DFT results

formula; space group; functional; formation energy [eV/atom]
Na3Mg2SbO6; C2/m; PBE; -2.01
HfTaMn4; F-43m; r2SCAN; -0.09
RbNaZrF6; P4/nmm; PBEsol; -3.39
Na3MgHP2O8; P-1; HSE06; -2.33